| Compound | Functional | Remark | Result |
|---|---|---|---|
| amorphous Hf48Nb22La20Ba10 oxide | r2SCAN+rVV10 | a learned potential made the glass | dielectric constant (electronic part) 4.13; static dielectric constant (electronic + ionic) 20.3 |
| amorphous HfAlOxNy (Hf:Al = 51:49, O:N = 64:36) | r2SCAN+rVV10 | a learned potential made the glass; this method failed its lab check; its conductivities tend to be low | AF thermal conductivity at 600 K 1.03 W/mK |